{"compound": "Nb19Ge5", "space_group": "P2/m", "system": "(100) slab", "method": "r2SCAN meta-GGA", "surface energy σ [J/m^2]": 2.16}
{"compound": "Bi3SbAs2", "space_group": "P3m1", "method": "r2SCAN meta-GGA", "calculated band gap Eg [eV]": 0.00}
{"compound": "MgSi4N6", "space_group": "P2_1/m", "method": "r2SCAN meta-GGA", "density ρ [g/cm3]": 2.39, "E_coh [eV per atom]": 5.53}
{"compound": "Sc2IrZn", "space_group": "Fm-3m", "method": "r2SCAN meta-GGA", "phonon-limited resistivity at 300 K along the most conductive direction (r2SCAN) [μΩ cm]": 17.28, "maximum-to-minimum directional resistivity ratio from the r²SCAN functional": 1.00, "r2SCAN electron-phonon resistivity at 77 K in the Ziman approximation [μΩ cm]": 3.04, "phonon-limited (1/ρ)(dρ/dT) at T = 300 K from r2SCAN [% per K]": 0.359, "Drude relaxation time at 300 K (r2SCAN) [fs]": 12.0, "plasma energy ħω_p (r2SCAN) [eV]": 4.86}
{"compound": "La3Tl", "space_group": "Pm-3m", "method": "r2SCAN+rVV10", "density ρ [g/cm3]": 8.08, "formation energy ΔEcp relative to the most competing phases [meV atom⁻¹]": -7, "E_coh [eV per atom]": 4.09, "density of states at the Fermi level [per eV per atom]": 1.18}
{"compound": "Cr2TiO5", "space_group": "C2/c", "method": "PBEsol+U", "high-frequency dielectric constant": 7.12, "minimum optical phonon frequency at q = 0 [1/cm]": 71, "max. Gamma-point phonon frequency (incl. LO/TO splitting) [1/cm]": 770, "static birefringence": 5.23, "lowest polar phonon frequency [1/cm]": 71}
{"compound": "TiRu2O6", "space_group": "P2_12_12", "system": "(130) slab", "method": "r2SCAN meta-GGA", "workfunction [eV]": 5.72}
{"compound": "KNaNb2Se4", "space_group": "P-3m1", "method": "r2SCAN+rVV10", "shear modulus G [GPa]": 43, "elastic modulus (E) [GPa]": 107}
{"compound": "HfNbO3N", "space_group": "P2_1", "system": "(11-1) slab", "method": "r2SCAN meta-GGA", "surface energy σ [J/m^2]": 1.42}
{"compound": "MgCd2As2", "space_group": "Ibca", "system": "temperature: 300", "method": "Boltzmann equation in PET-MAD, on a structure that the potential relaxed and DFT didn't", "wave-like tunneling fraction of κL at 300 K from the Boltzmann transport equation with a machine learning potential [%]": 38.10, "MLIP-BTE ratio of four-phonon to total scattering for heat-conducting modes at T = 300 K [%]": 15.6, "thermal-conductivity-weighted median phonon mean free path at 300 K from the BTE with a machine-learning interatomic potential [nm]": 35.9, "lattice thermal conductivity κa at 300 K (Boltzmann transport, ML potential) [W/(m K)]": 0.68, "MLIP-based phonon thermal conductivity in the b direction at 300 K from Boltzmann transport theory [W/(m K)]": 0.66, "lattice contribution to the c-axis thermal conductivity at 300 K from Boltzmann transport theory with a machine learning potential (MLP) [W/(m K)]": 0.56}
{"compound": "Sr2C12HF", "space_group": "P-6m2", "system": "element: Sr", "method": "r2SCAN, harmonic", "RMS displacement of Sr along one axis at 298 K (r2SCAN) [Å]": 0.109}
{"compound": "FeTi6TaO16", "space_group": "C2/m", "method": "r2SCAN+U", "net magnetic moment μ [μB/atom]": 0.00}